Simulation summary

Within PBEsol, Laves phase Mg2Cu3Si is found to have a phonon-limited electrical resistivity at 300 K in the lowest-resistivity direction of 4.29 μΩ cm, an electrical resistivity anisotropy ratio (max/min) of 2.31, a phonon-limited electrical resistivity at 77 K from the Ziman formula of 0.76 μΩ cm, a temperature coefficient of resistivity (TCR) due to electron-phonon scattering at 300 K of 0.389 % per K, a Drude relaxation time at 300 K of 24.6 fs and a PBEsol plasma energy of 5.36 eV.
Within r2SCAN, Sr2Fe3O3Se2 (Pbam, no. 55) is found to have a formation energy per atom of -1.72 eV/atom.
CaPdPb (P-62m, no. 189) was studied in r2SCAN, for the best-conducting or the mean polarisation (remark: above a zero of ε1 at 0.90 eV that is too damped to count), where its lowest plasmon resonance energy (max-conductivity or avg. polarization) equals 10.29 eV.
Within r2SCAN with the gap of HSE06, with independent particles, CaNb3O6 (Immm, no. 71) is found to have a thin-film extinction coefficient (k) at λ = 365 nm of 1.07 and a real part of the film's complex refractive index at 365 nm of 2.26.
chalcopyrite MgSiP2 (I-42d, no. 122) was studied in perturbation theory (r2SCAN), where its high-frequency dielectric constant used as input to AMSET equals 7.7.
Within HSE06, Ca2Sn3O8 (P63mc, no. 186) is found to have an aa component of the lattice thermal conductivity tensor at 300 K (phonon Boltzmann equation, DFT-HSE06) of 8.77 W/mK, a κ_L along b at 300 K (BTE, HSE06) of 8.77 W/mK, a κ_L,c (300 K, BTE, HSE06) of 4.71 W/mK, a Λ_50 at 300 K (phonon BTE, HSE06) of 55.3 nm, a HSE06-BTE average κ_lat at 300 K with no isotope scattering of 7.55 W/mK and a τ_4ph⁻¹/τ_tot⁻¹ for heat-carrying phonons at T = 300 K (HSE06, Boltzmann equation) of 2.4 %.
LuMoO4 (P-1, no. 2) was studied in an independent-particle absorption spectrum (r2SCAN, shifted to HSE06's gap), where its computed optical absorption edge minus bandgap equals 0.09 eV, its Δn(589 nm) equals 0.712 and its 589 nm refractive index equals 2.66.
Within r2SCAN, a Rb4PaO5(110) slab (I4, no. 79) is found to have an ionization potential of 2.98 eV.
Within r2SCANh, LaZrSbO6 (Pna21, no. 33) is found to have a magnetic moment of 0.00 μB per atom.
Within r2SCAN, SrSc2O4 (Fd-3m) is found to have a magnetic moment of 0.00 μB per atom.
SiTe (Cmc21) was studied in HSE06, with r2SCAN's spin-orbit correction, where its computed bandgap of the photodiode absorber equals 0.93 eV.
CeCoGe2 (Cmcm, no. 63) was studied in r2SCAN, where its G equals 54 GPa and its Young's modulus equals 135 GPa.
NpBi3 (I4/mmm) was studied in r2SCAN (remark: with spin-orbit coupling), where its decomposition energy ΔE_d (compound minus competing phases) equals 68 meV/atom.
Rb2LiAlF6 (Fm-3m, no. 225) was studied in r2SCAN, where its magnetic moment equals 0.00 μB per atom.
BiCrO4 (I41/amd) was studied in r2SCAN, where its formation energy per atom equals -1.68 eV/atom.
Within r2SCAN, ZrCuSiAs-type LaMnAsO (P4/nmm, no. 129) is found to have a bulk modulus of 73 GPa.
YZr3Al8 (R3m, no. 160) was studied in r2SCAN, where its formation energy per atom equals -0.58 eV/atom.
Within r2SCAN+rVV10, Ca3YTi4O12 (Pm, no. 6) is found to have a ρ of 4.42 g/cm^3, a decomposition energy ΔE_d (compound minus competing phases) of -11 meV/atom, a cohesive energy of 6.80 eV/atom and a DOS at the Fermi level of 0.21 per eV per atom.
Ag2BeSnSe4 (I-4) (temperature: 300) was studied in HSE06, where its HSE06 BTE lattice thermal conductivity κ_L in the best-conducting direction at 300 K equals 1.34 W/mK, its HSE06-BTE average κ_lat at 300 K with no isotope scattering equals 1.30 W/mK, its τ_4ph⁻¹/τ_tot⁻¹ for heat-carrying phonons at T = 300 K (HSE06, Boltzmann equation) equals 26.7 %, its Λ_50 at 300 K (phonon BTE, HSE06) equals 49.5 nm, its aa component of the lattice thermal conductivity tensor at 300 K (phonon Boltzmann equation, DFT-HSE06) equals 1.34 W/mK and its κ_L along b at 300 K (BTE, HSE06) equals 1.34 W/mK.
FeTiO3 (Cc, no. 9) was studied in r2SCAN+U, where its bulk modulus equals 180 GPa. When FeTiO3 (ilmenite, R-3) is measured, the bulk modulus is 170 GPa (298 K).
CsNbSBr4 (C2, no. 5) was studied in G₀W₀@r2SCAN, where its computed difference between the direct and fundamental G0W0 band gaps without excitonic effects equals 0.07 eV.
Cd2Si2SbAs3 (C2) was studied in HSE06, where its formation energy per atom equals -0.12 eV/atom.
Within r2SCAN, a Cu5Ag(110) slab (P4/mmm, no. 123) is found to have a vacuum work function of 4.42 eV.
Within r2SCANh, thortveitite-type Mg2As2O7 (C2/m) is found to have a computed E_g of 5.39 eV.
a Ta3Si2(111) slab (P4/mbm, no. 127) was studied in r2SCAN, where its surface energy per unit area equals 2.29 J m⁻².
CsGaS2-mC16 (C2/c, no. 15) was studied in DD-r2SCANH with spin-orbit coupling, where its DD-r²SCANH E_g(min. direct) − E_g(fundamental) equals 0.00 eV.
Within HSE06, monazite-type BiPO4 (P21/c, no. 14) (temperature: 300) is found to have a HSE06 BTE lattice thermal conductivity κ_L in the best-conducting direction at 300 K of 1.49 W/mK, a HSE06-BTE average κ_lat at 300 K with no isotope scattering of 1.20 W/mK, a τ_4ph⁻¹/τ_tot⁻¹ for heat-carrying phonons at T = 300 K (HSE06, Boltzmann equation) of 17.5 %, a Λ_50 at 300 K (phonon BTE, HSE06) of 1.3 nm, an aa component of the lattice thermal conductivity tensor at 300 K (phonon Boltzmann equation, DFT-HSE06) of 1.45 W/mK and a κ_L along b at 300 K (BTE, HSE06) of 1.10 W/mK.
Within r2SCAN, Fe13Pt3 (Pm-3m, no. 221) is found to have a ρ of 10.74 g/cm^3, a decomposition energy ΔE_d (compound minus competing phases) of 9 meV/atom, a cohesive energy of 5.02 eV/atom and a DOS at the Fermi level of 0.45 per eV per atom.
BaSnO2 (P21/c, no. 14) was studied in HSE06, where its volume equals 19.8 Å³/atom.
Within HSE06, ScInTe3 (Cmc21, no. 36) is found to have a density of states effective mass of holes calculated with the HSE06 hybrid functional of 0.36 m₀, a valence band complexity factor N_v*K* from HSE06 of 0.9, a hole mass m_h along the lowest-mass direction with the HSE06 hybrid functional of 0.29 m₀, a maximum effective mass of holes over all directions with the HSE06 hybrid functional of 0.64 m₀, a smallest HSE06-calculated vertical energy distance from the hole band to the next band near the VB edge of 0.11 eV and an assured p-type complexity factor at the HSE06 level of 0.9.
SrLa4Zn5 (P4/mmm) was studied in r2SCAN+rVV10, where its ρ equals 6.08 g/cm^3, its decomposition energy ΔE_d (compound minus competing phases) equals 19 meV/atom, its cohesive energy equals 3.02 eV/atom and its DOS at the Fermi level equals 0.75 per eV per atom.
Within r2SCAN, orthorhombic CrVO4 (Cmcm, no. 63) is found to have a formation energy per atom of -2.52 eV/atom.